When In2Ga3P2As3 (R3m) is calculated with r²SCAN, the me* is 0.05 m_0.
When CaCu2SiS4 (I-42m) (ε_[100] = -0.8%, uniaxial) is calculated with BLYP, the energy difference ΔE with respect to the unstrained lattice is 0.198 meV/atom and the σ (uniaxial, tension positive) is -0.348 GPa.
We ran r²SCAN on Cu2P (Fm-3m) and found that its DOS near EF (about ±0.2 eV) is 0.384 states/eV per atom, its Fermi-surface average of vF is 7.916 10⁵ m/s, its direction-averaged Drude plasma frequency is 7.016 eV and its ρ0λ averaged over transport directions is 8.250 10⁻¹⁶ Ω m².
When K3Lu3Se2S4 (C2/m) is calculated with PET-MAD-S 1.6 (machine-learned potential), the polycrystalline shear wave velocity is 2.376 km/s and the Debye temperature (elastic) is 264.9 K.
When Al4P3Sb (Pmm2) is calculated with GFN1-xTB (tight binding), the largest normal-mode wavenumber at the simulation cell's Brillouin-zone center is 417.0 1/cm.
We ran OFR2 on OsP4 (C2221) and found that its formation energy per atom is -0.4 eV per atom.
When Pb2ZnSSe2 (P3m1) is calculated with r²SCAN, the atomic volume is 31 Å3/atom.
We ran DSH+SOC on Na2MgZnSTe2 (Cm) and found that its calculated band gap Eg is 3.3 eV.
When In4AlAs3Sb2 (R3m) (biaxially strained by +0.75% in the (0001) plane) is calculated with HSE06, the atomic volume is 30 Å3/atom.
We ran PET-OMat-S (machine-learned potential) on ZrTi2NbGe2 (P4mm) (remark: without LO-TO splitting) and found that its maximum zone-center phonon frequency (no LO-TO splitting) is 328 1/cm.
When Au3Zn (Pm-3m) is calculated with MACE-MPA-0 (machine-learned potential), the K0 is 122 GPa.
When AgIn2 (Fm-3m) is calculated with PET-OMAD-S (machine-learned potential), the Voigt–Reuss–Hill shear modulus is 11.46 GPa, the Young's modulus E in the Hill approximation is 32.22 GPa, the c11 is 69.98 GPa, the c12 is 50.04 GPa, the c44 is 12.58 GPa and the largest normal-mode wavenumber at the simulation cell's Brillouin-zone center is 151.2 1/cm.
When AuZn2Al6 (P-62m) is calculated with HISS, the min. optical phonon freq. at Γ (imag. as negative) is 82.72 1/cm.
When RhTeS2 (C2/m) (biaxially strained by +0.8% in the (001) plane) is calculated with N12, the atomic volume is 21 Å3/atom.
We ran PBEsol on Ni2SnSb (P-6m2) (biaxially strained by +2.4% in the (0001) plane, cell otherwise fixed) and found that its DOS near EF (about ±0.2 eV) is 0.520 states/eV per atom, its Fermi-surface average of vF is 6.342 10⁵ m/s, its direction-averaged Drude plasma frequency is 6.099 eV, its Drude plasma frequency for light polarized in the basal plane is 6.763 eV, its bare c-axis plasma frequency ωp,c is 4.487 eV and its ρ0λ averaged over transport directions is 9.885 10⁻¹⁶ Ω m².
We ran vdW-DF-cx on Rb2AuBr (Fm-3m) (in the Cs2AuBr lattice) (remark: without LO-TO splitting) and found that its maximum zone-center phonon frequency (no LO-TO splitting) is 70 1/cm.
We ran AM05 on Pb4SSeTe2 (R3m) and found that its me* is 0.72 m_0.
When TiTaNb6 (Amm2) is calculated with SevenNet-0 (machine-learned potential), the atomic volume is 18 Å3/atom.
When Au3In2Sn (R32) is calculated with optB86b-vdW, the DOS near EF (about ±0.2 eV) is 0.393 states/eV per atom.
When Al2CO (P-4m2) is calculated with LDA, the hole effective mass mh* harmonically averaged over directions is 0.701 m_0.
When CsCl-type PdCu (P = 8 GPa) is calculated with r²SCAN, the DOS near EF (about ±0.2 eV) is 0.796 states/eV per atom and the Fermi-surface average of vF is 3.555 10⁵ m/s.
We ran r2SCAN+D3(BJ) on Hf6TeSe3 (Amm2) and found that its formation energy per atom is -1.0 eV per atom.
We ran PBEsol on YAuZn2Ga (I-4m2) and found that its atomic volume is 18 Å3/atom.
When Cd2Zn2SSe3 (P3m1) is calculated with Stillinger-Weber (force field) (remark: without LO-TO splitting), the maximum zone-center phonon frequency (no LO-TO splitting) is 421 1/cm.
We ran r²SCAN on Ti6Nb3NiPd2 (Cmmm) ([100]–[001] shear strain: +1.12%) (remark: without LO-TO splitting) and found that its maximum zone-center phonon frequency (no LO-TO splitting) is 265 1/cm.
We ran LC-ωPBE on CsRbK2Cd4As4 (C2/m) (+2.4% [001] uniaxial strain, lateral dimensions fixed) and found that its calculated band gap Eg is 5.2 eV.
When CdHgS2 (P3m1) (SL with (m, n) = (3, 3)) is calculated with Stillinger-Weber (force field), the atomic volume is 25 Å3/atom.
We ran r²SCAN on MgCd3SeTe3 (Pmm2) (+2% [010] uniaxial strain, lateral dimensions fixed) and found that its energy difference ΔE with respect to the unstrained lattice is 2.747 meV/atom and its σ (uniaxial, tension positive) is 1.311 GPa.
We ran MS-B86bl on NiAl2 (P-62m) and found that its formation energy per atom is -0.5 eV per atom.
When SrPt3Zn2 (P6/mmm) is calculated with HISS, the DOS near EF (about ±0.2 eV) is 0.372 states/eV per atom.
When SrZrN2 (R-3m) (+2.4% biaxial strain in the (0001) plane) is calculated with r2SCAN0, the calculated band gap Eg is 2.2 eV.
When MgCdSSe (P3m1) (P = 1.5 GPa) is calculated with PBEsol, the atomic volume is 25 Å3/atom.